Simulation summary

crystal & case & method & remark & result \\
\hline
amorphous InGaZnO$_{4}$ with a low mass density of 4.75 g cm⁻³ & Ga atom (bonded to 4 O; 3.93 Å from the defect) at an O vacancy holding one H (charge +1; as H on metal; the missing O was bonded to 2 In and 1 Zn; nearest metals In at 2.1 Å, Zn at 2.5 Å, In at 2.6 Å, Zn at 2.9 Å and Zn at 3.7 Å) & HSE06 on r²SCAN geometries & such values missed their lab check; a learned potential made the glass & quadrupole coupling C_Q of ⁷¹Ga 18.2 MHz \\
a-InGaO (In:Ga = 1:5) & Ga atom (bonded to 4 O at 1.83 to 1.86 Å) (the 3rd highest in coupling of 3 such), pristine, quenched model 2 & LAK on r²SCAN geometries & such values missed their lab check; a learned potential made the glass & quadrupole coupling C_Q of ⁷¹Ga -18.1 MHz \\
amorphous form of Ga$_{2}$O$_{3}$ & Ga atom (bonded to 5 O; 3.40 Å from the defect) at interstitial H (charge +1; as a hydroxyl; nearest metals Ga at 2.4 Å, Ga at 2.5 Å, Ga at 2.7 Å, Ga at 3.1 Å and Ga at 3.3 Å) & HSE06 on r²SCAN geometries & such values missed their lab check; a learned potential made the glass; includes a lasting rearrangement of the glass & quadrupole coupling C_Q of ⁷¹Ga 18.2 MHz \\
amorphous indium gallium zinc oxide with an atomic ratio of In:Ga:Zn = 1:1:2 & Ga atom (bonded to 4 O; 3.10 Å from the defect) at an O vacancy holding one H (charge +1; as H on metal; the missing O was bonded to 1 In and 2 Zn; nearest metals Zn at 1.8 Å, In at 2.0 Å, Zn at 2.8 Å, Zn at 2.9 Å and Zn at 3.0 Å) & r2SCAN meta-GGA & such values missed their lab check; a learned potential made the glass & quadrupole coupling C_Q of ⁷¹Ga 10.5 MHz; field-gradient asymmetry η 0.71 \\
amorphous indium gallium zinc oxide with an atomic ratio of In:Ga:Zn = 2:2:1 & Ga atom (bonded to 5 O at 1.90 to 1.97 Å), pristine, quenched model 3 & r²SCAN with semicore states & such values missed their lab check; a learned potential made the glass & quadrupole coupling C_Q of ⁷¹Ga 14.9 MHz \\
amorphous indium gallium zinc oxide with an atomic ratio of In:Ga:Zn = 1:3:2 & Ga atom (bonded to 4 O at 1.81 to 1.88 Å), pristine, quenched model 1 & HSE06 on r²SCAN geometries & such values missed their lab check; a learned potential made the glass & quadrupole coupling C_Q of ⁷¹Ga 12.2 MHz \\
a-InGaO (In:Ga = 1:1) & Ga atom (neighbours O at 1.82, 1.82 and 1.97 Å; H at 1.54 Å; nearest metal Ga at 2.91 Å; 1.54 Å from the defect) at an O vacancy holding two H (charge 0; as two H on metals; the missing O was bonded to 1 In and 2 Ga; nearest metals Ga at 1.9 Å, Ga at 2.0 Å, In at 2.2 Å, In at 3.5 Å and Ga at 3.7 Å) & r2SCAN meta-GGA & such values missed their lab check; a learned potential made the glass & quadrupole coupling C_Q of ⁷¹Ga 31.2 MHz; field-gradient asymmetry η 0.20 \\
amorphous indium gallium zinc oxide with an atomic ratio of In:Ga:Zn = 1:3:6 & Ga atom (bonded to 4 O; 3.14 Å from the defect) at interstitial H (charge +1; as a hydroxyl; nearest metals Ga at 2.4 Å, Zn at 2.4 Å, Ga at 2.6 Å, In at 2.9 Å and Ga at 3.1 Å) & HSE06 on r²SCAN geometries & such values missed their lab check; a learned potential made the glass; the sign means little, as η is near 1 & quadrupole coupling C_Q of ⁷¹Ga 26.8 MHz \\
amorphous Ga-Zn oxide (Ga:Zn = 1:2) & Ga atom (bonded to 4 O; 3.05 Å from the defect) at an O vacancy holding one H (charge -1; as H on metal; the missing O was bonded to 1 Ga and 3 Zn; nearest metals Zn at 1.5 Å, Zn at 1.6 Å, Zn at 1.8 Å, Zn at 2.0 Å and Zn at 3.3 Å) & LAK on r²SCAN geometries & such values missed their lab check; a learned potential made the glass; metals trap two of the electrons, and in HSE06 such forms are almost never as stable as charge +1 & quadrupole coupling C_Q of ⁷¹Ga 17.4 MHz \\
amorphous indium gallium zinc oxide with an atomic ratio of In:Ga:Zn = 1:2:1 & Ga atom (neighbours O at 1.82, 1.85, 1.89 and 2.02 Å; nearest metal Ga at 2.80 Å; 2.25 Å from the defect) at an O vacancy (charge +2; the missing O was bonded to 2 Ga and 1 Zn; nearest metals Zn at 2.2 Å, Ga at 2.3 Å, Ga at 2.6 Å, Zn at 3.3 Å and Zn at 3.5 Å) & r2SCAN meta-GGA & such values missed their lab check; a learned potential made the glass & quadrupole coupling C_Q of ⁷¹Ga 51.5 MHz; field-gradient asymmetry η 0.38 \\
amorphous Ga-Zn oxide (Ga:Zn = 2:1) & Ga atom (bonded to 4 O at 1.83 to 1.90 Å) (the 2nd highest in coupling of 3 such), defect-free, quenched sample 1 & LAK on r²SCAN geometries & such values missed their lab check; a learned potential made the glass; the sign means little, as η is near 1 & quadrupole coupling C_Q of ⁷¹Ga -10.7 MHz \\
amorphous indium gallium zinc oxide with an atomic ratio of In:Ga:Zn = 2:1:1 & Ga atom (bonded to 5 O; to 4 O without the defect; 2.62 Å from the defect) at interstitial H (charge +1; as a hydroxyl; nearest metals In at 2.6 Å, Ga at 2.6 Å, In at 2.6 Å, Ga at 2.6 Å and In at 2.9 Å) & LAK on r²SCAN geometries & such values missed their lab check; a learned potential made the glass; includes a lasting rearrangement of the glass & quadrupole coupling C_Q of ⁷¹Ga 9.5 MHz \\